1. non-crystalline In–Ga–Zn oxide with [In]:[Ga]:[Zn] = 1:1:4, Zn atom (bonded to 4 O; 3.37 Å from the defect) at interstitial H (charge -1; as H on metal; nearest metals Zn at 1.6 Å, Zn at 2.0 Å, Zn at 2.5 Å, Zn at 2.7 Å and Zn at 3.1 Å): HSE06 on r2SCAN geometries (remark: such values missed their lab check; a learned potential made the glass; usually not the lowest form at this charge) ⁶⁷Zn quadrupolar coupling constant C_Q 12.8 MHz
2. niobium trialuminide [I4/mmm], (101) facet, outer planes as cut: Al/Al/Al/Nb at depths of 0.0/0.9/1.8/2.6 Å, axes: 3.8 × 3.8 × 8.6 Å: RPBE//rev-vdW-DF2 (remark: not checked against measurements) E_vac − EF 4.53 eV
3. SiO2/Si(001) interface (model 2), Si dangling bond (backed by three Si, a model of the Pb1 centre) near the interface, 1.1 Å into the Si from interface 2: HSE06 (remark: one site in one model; this method failed its lab check) effective correlation energy U_eff at charge state 0 1.06 eV
4. In2O3 in the amorphous phase, O atom (neighbours In at 2.03 Å (which has 4 O), In at 2.08 Å (6 O), In at 2.09 Å (5 O); 2.72 Å from the defect) at an O vacancy holding one H (charge +1; as H on metal; the missing O was bonded to 4 In; nearest metals In at 2.0 Å, In at 2.1 Å, In at 2.4 Å, In at 2.4 Å and In at 3.7 Å): HSE06 ΔSCF on r2SCAN geometries (remark: not checked against measurements; a learned potential made the glass; without the cell's charged background, about 0.2 eV higher per unit of positive charge) O 1s XPS binding energy shift vs. the mean over O atoms in the defect-free film 0.12 eV